Calculated properties

hybrid DFT (HSE06) run on Al2SbAs [P-4m2], Al-site Pb, an ordered alloy, with the pure elements as reservoirs (remark: not checked against measurements) finished: formation energy ΔEf with the Fermi level at the center of the bandgap = 1.57 eV, most stable charge state with the Fermi level at midgap = 1 e, E_form at the VBM (q = +1) = 0.90 eV, E_form at the VBM (q = 0) = 1.95 eV
r²SCAN+rVV10 with HSE06 band edges run on MgZnSe2 [P-4m2], Li at an interstitial site, an ordered alloy, with the pure elements as reservoirs (remark: a lower state may be missing; not checked against measurements) finished: formation energy ΔEf with the Fermi level at the center of the bandgap = -1.25 eV, most stable charge state with the Fermi level at midgap = 1 e
r²SCAN with HSE06 band edges run on HfSiO4 [I41/amd], Cu on Si's site, with the pure elements as reservoirs (remark: not checked against measurements) finished: formation energy ΔEf with the Fermi level at the center of the bandgap = 8.08 eV, most stable charge state with the Fermi level at midgap = -2 e
r²SCAN with HSE06 band edges run on Zn4SeS3 [P-43m], interstitial Fe, an ordered alloy, with the pure elements as reservoirs (remark: a lower state may be missing; not checked against measurements) finished: formation energy ΔEf with the Fermi level at the center of the bandgap = 2.35 eV, most stable charge state with the Fermi level at midgap = 1 e